compound & symmetry & case & functional & remark & result \\
\hline
elementary step cod* → cyclo[CH$_2$CH$_2$CHCHCH$_2$CHCHCH]* + H* on the Ir(100) surface & - & cod: 1,5-cyclooctadiene & rev-vdW-DF2 & not checked against measurements & reaction energy for separately adsorbed reactants and products -0.71 eV \\
ordered Hf$_{0.5}$Zr$_{0.5}$O$_2$ & Pc & Sr–Ta complex (Sr$_\text{Hf}$–Ta$_\text{Hf}$), polar orthorhombic phase, Hf and Zr in alternate (001) planes, charge 0, spin 1/2, about C1 symmetry, nucleus: Ta with 7 O at 1.85 to 2.28 Å, part of the defect, 3.74 Å from the atom with the most spin & HSE06 hybrid DFT & this charge is never the stable one & Voronoi spin population of the atom 0.000 electrons \\
pre-reaction complex of the gas-phase ligand exchange AlH(C$_2$H$_5$)$_2$ + BH$_3$ → AlH$_2$(C$_2$H$_5$) + BH$_2$CH$_2$CH$_3$ & - & spin multiplicity 1 & ωB97X-D3(BJ) & - & distance between the B and C atoms that become bonded in the reaction 3.51 Å; boron-carbon bond order from Mayer analysis for the bond that the reaction forms 0.00 \\
WCl6 adsorbed on Si-terminated tetragonal WSi2(112) precovered with 4.8 I per nm² & - & 1.24 nm² cell & rev-vdW-DF2 & this method missed its lab check on clean surfaces; the layer rearranges into a higher form than its reference, and a lower one may exist; an adsorbed state may be short-lived; it binds differently on the clean surface & change in adsorbate binding energy from the clean surface (positive = weakened, negative = strengthened) 1.78 eV \\
MgZnO$_2$ (Pmc21) with Sb replacing 12.5% of the Mg atoms, i.e. 2.6×10²¹ Sb atoms per cm³ & - & chemically ordered alloy, neutral supercell dopants, host r2SCAN lattice constants, m site symmetry, SOC neglected & LAK on r2SCAN geometries & not checked against measurements; the host is distorted throughout the cell; another form is close in energy, and other methods may prefer it & mean energy of the majority-spin Sb p level in the conduction band (above the valence band edge) 4.85 eV; bottom of the majority-spin Sb p level in the conduction band (above the valence band edge) 3.74 eV; top of the majority-spin Sb p level in the conduction band (above the valence band edge) 6.24 eV; filling of the majority-spin Sb p level in the conduction band 0.0 %; share on Sb of the majority-spin Sb p level in the conduction band 37 % \\
Ge vacancy with added 3 H near the interface of pseudomorphic Si0.5Ge0.5 on Si(001) & - & in the Si$_{0.5}$Ge$_{0.5}$, 3.5 Å away from interface 1 & HSE06 hybrid DFT & one site in one model; not checked against measurements & E$_b$ relative to 3 free H atoms (positive if bound), at fixed charge q = -1 8.22 eV; binding energy relative to 3 atomic H (positive if bound), Fermi level at the center of the Si$_{0.5}$Ge$_{0.5}$ bandgap 8.22 eV; dissociation energy into 3 free H atoms, Fermi level at the CBM of Si$_{0.5}$Ge$_{0.5}$ 7.90 eV \\
amorphous SiOₓ with x = 1.75 (modelled as Si40O70) & - & one NH3 molecule, at one cell's lowest site, centred 2.44 Å from the nearest atom of the undisturbed glass, closest contact N to Si 2.13 Å & r2SCAN+rVV10 & not checked against measurements; the glass is a bond-switching model & solution energy E$_{sol}$ (gas-phase reference, negative = bound) -0.74 eV; vibrational zero-point contribution to the solution energy E$_{sol}$ 0.14 eV \\
surface step CpAlCl2(a) → CpAlCl(a) + Cl(a) on an IrAl(110) slab terminated by both Al and Ir & - & - & harmonic transition-state theory on r2SCAN+rVV10//rev-vdW-DF2 & the same calculation in rev-vdW-DF2 missed its lab check on barriers; an adsorbate's ring lies on the surface, and has nearly left its metal; the saddle has no imaginary mode on a rigid slab & log₁₀ of the forward rate constant k$_f$ (s⁻¹) at 200 °C 9.1; log₁₀ of the forward rate constant k$_f$ (s⁻¹) at 300 °C 9.7; log₁₀ of the forward rate constant k$_f$ (s⁻¹) at 400 °C 10.1; log10(k$_{rev}$/s⁻¹) at 300 °C, per site at unit coverages 9.2 \\